Simulation summary

B2CrMn5Ti2 (space group P4/mbm, #127) by r2SCAN → electric field gradient Vzz at Ti -2.15 ×10²¹ V/m², asymmetry parameter η of the Ti EFG tensor 0.86, magnitude of e²qQ/h at the Ti site 12.8 MHz, position of the highest-frequency peak in the titanium NQR spectrum 2.53 MHz, electric field gradient Vzz at Cr -0.03 ×10²¹ V/m², electric field gradient Vzz at B -0.31 ×10²¹ V/m²